TaSi2 (space group P6222), interstitial osmium diffusion by r2SCAN meta-GGA -> Q_Bader(Os), lowest-energy state -3.12 e, m_Os, lowest-energy state 0 μB, ground-state relaxation volume 23.5 Å3, nearest osmium-silicon separation in the lowest-energy state 2.22 Å, nearest osmium-tantalum separation in the lowest-energy state 2.73 Å
V2N (space group P-31m), vacancy-mediated migration of osmium, replacing vanadium, with a vanadium-site vacancy as its partner by r2SCAN meta-GGA -> Q_B(Os, TS) from Bader charge analysis -0.33 e, μ(Os) at the transition state 0 μB, transition-state relaxation volume 1.6 Å3, shortest Os–N separation in the transition-state geometry 2.00 Å, shortest Os–V separation in the transition-state geometry 2.30 Å
TaC (space group Fm-3m), Os migration by the vacancy mechanism, on Ta's site, paired with a vacancy of Ta by r2SCAN meta-GGA -> Q_B(Os, TS) from Bader charge analysis 0.55 e, μ(Os) at the transition state 0 μB, transition-state relaxation volume 5.1 Å3, shortest Os–C separation in the transition-state geometry 2.01 Å